- Ag2CdGeS4 (Pna21): r2SCAN+rVV10 shear modulus of elasticity 14 GPa, Young's modulus E 40 GPa
- CdMnTeO6 (P312): r2SCAN+U ΔEf -1.53 eV per atom
- Rb2MnH6 (Fm-3m): r2SCAN+rVV10 shear modulus of elasticity 8 GPa, Young's modulus E 20 GPa
- CdSO4 (Cmcm): DFT (r2SCAN) ρ 4.39 g/cm3, energy relative to competing phases -92 meV atom⁻¹, energy of cohesion 4.10 eV per atom; vs measured: CdSO4 (Pmn21): density 4.691 g/cm³ (given as specific gravity)
- Ba5SrIr4O18 (C2): DFT (r2SCAN) ΔEf -1.90 eV per atom
- BeZnSn2As4 (I-4), (1 0 1) facet: r2SCAN+rVV10 (remark: may be polar) surface energy 0.98 J m⁻²
- dolomite-type BaSn(BO3)2: DFT (r2SCAN) ΔEf -2.61 eV per atom
- Bi2MgS4 (R-3m), neutral S vacancy: HSE06+D3 change in total supercell magnetisation on introducing a vacancy 0.00 μB
- FeCo3Ga4 (P4/mmm), (110) surface: DFT (r2SCAN) surface energy 1.59 J m⁻²
- orthorhombic LaYO3 (Pnma), (100) surface: r2SCAN+rVV10 surface energy 1.29 J m⁻²
- Yb3AlO (Pm-3m): DFT (r2SCAN) net spin moment 0.18 μB/atom
- Fe5Ni (Cmmm): DFT (r2SCAN) mean formation energy of a set of vacancies 1.83 eV
- LiBC (P6_3/mmc): hybrid DFT (HSE06) computed band gap Eg 1.62 eV
- A15 Nb3Pt (Pm-3n), (221) surface: DFT (r2SCAN) vacuum work function 3.95 eV
- rock-salt ZnS (Fm-3m), (331) surface: DFT (r2SCAN) (remark: perhaps lowered by a distortion) surface energy 0.28 J m⁻²
- TbNb2Al4 (I4/mmm), (1 1 0) facet: RPBE energy of oxygen adsorption with the revised Perdew–Burke–Ernzerhof (RPBE) functional -2.111 eV
- Heusler YPd2Pb (Fm-3m), (1 1 0) facet: RPBE energy of hydrogen adsorption with the revised Perdew–Burke–Ernzerhof (RPBE) functional -0.30 eV, DFT-RPBE CO adsorption energy -0.97 eV, relative adsorption energy Ead(H) − Ead(CO) at the RPBE level 0.66 eV
- Fe2Ni5Ga (Fmmm), (1 1 0) facet: PET-MAD, on structures that it relaxed and DFT didn't (remark: on (110), O next to Fe, H to Fe and Ni) H2O dissociation barrier from the adsorbed state, with energies and relaxed structures from a machine-learned interatomic potential 0.72 eV, transition-state energy for H2O dissociation (MLIP energies and geometries) -0.14 eV
- Zn2TaN3 (Cmc2_1): DFT (r2SCAN) ΔEf -0.68 eV per atom
- Cd2TeSe (R3m): r2SCAN+rVV10 net spin moment 0.00 μB/atom
- CuAlTeS (Cc), (110) surface: r2SCAN+rVV10 surface energy 0.58 J m⁻²
- Ca2CdP2 (Cmc21): DFT (r2SCAN) ΔEf -1.09 eV per atom
- ScNi2Ge (P6_3/mmc): DFT (r2SCAN) ΔEf -0.64 eV per atom
- KCd2Sb2 (P4/nmm): HSE06 with spin-orbit coupling HSE06 band gap reduction due to spin-orbit coupling 0.00 eV